Calculated properties

formula & space group & theory & result \\
\hline
Co$_2$Pd & Fd$\bar{3}$m & r²SCAN & interband ε$_2$ at 3 eV 18; interband ε$_2$ at 5 eV 5.4 \\
La$_2$Au$_3$ZnGa$_4$ & P$\bar{4}$m2 & r²SCAN & interband ε$_2$ at 3 eV 10; interband ε$_2$ at 5 eV 7.4 \\
NiPdSe$_3$ & P2$_1$/m & r²SCAN & interband ε$_2$ at 3 eV 9.5; interband ε$_2$ at 5 eV 5.0 \\
K$_2$Sc$_2$Bi$_2$Se & I4/mmm & r2SCAN+rVV10 & interband ε$_2$ at 3 eV 9.0; interband ε$_2$ at 5 eV 5.0 \\
ordered Hf$_{0.25}$Zr$_{0.75}$ & Imm2 & r²SCAN & interband ε$_2$ at 3 eV 18; interband ε$_2$ at 5 eV 8.5 \\
Ag$_5$Zn$_2$Ga$_4$ & C2/m & r²SCAN & interband ε$_2$ at 3 eV 9.9; interband ε$_2$ at 5 eV 3.5 \\
infinite-layer NdNiO$_2$ & - & r2SCAN+U & interband ε$_2$ at 3 eV 3.1; interband ε$_2$ at 5 eV 3.9 \\
VRu$_4$Ga$_3$ & I4/mmm & r²SCAN & interband ε$_2$ at 0.5 eV 18; interband ε$_2$ at 0.75 eV 17; interband ε$_2$ at 1 eV 18; interband ε$_2$ at 1.25 eV 20; interband ε$_2$ at 1.5 eV 30; interband ε$_2$ at 2 eV 30 \\
Rh$_6$IrCu & C2/m & r²SCAN & interband ε$_2$ at 3 eV 16; interband ε$_2$ at 5 eV 4.4 \\
Pt$_3$ZnAl$_2$ & P4/mmm & r²SCAN & interband ε$_2$ at 3 eV 12; interband ε$_2$ at 5 eV 6.3 \\
NiGaSn & F-43m & r²SCAN & interband ε$_2$ at 0.5 eV 35; interband ε$_2$ at 0.75 eV 14; interband ε$_2$ at 1 eV 9.3; interband ε$_2$ at 1.25 eV 8.4; interband ε$_2$ at 1.5 eV 8.6; interband ε$_2$ at 2 eV 14 \\
Ta$_2$NbPt$_3$ & Pmma & r²SCAN & interband ε$_2$ at 3 eV 14; interband ε$_2$ at 5 eV 13 \\
TiPd$_8$Ge$_2$ & C2/m & r²SCAN & interband ε$_2$ at 3 eV 15; interband ε$_2$ at 5 eV 6.6 \\
GdNi & Cmcm & r²SCAN & interband ε$_2$ at 0.5 eV 40; interband ε$_2$ at 0.75 eV 31; interband ε$_2$ at 1 eV 29; interband ε$_2$ at 1.25 eV 30; interband ε$_2$ at 1.5 eV 26; interband ε$_2$ at 2 eV 20 \\
ScTiAs2 & R-3m & r²SCAN & interband ε$_2$ at 3 eV 14; interband ε$_2$ at 5 eV 8.7 \\
BaPt3As & Cmcm & r²SCAN & interband ε$_2$ at 3 eV 14; interband ε$_2$ at 5 eV 6.2 \\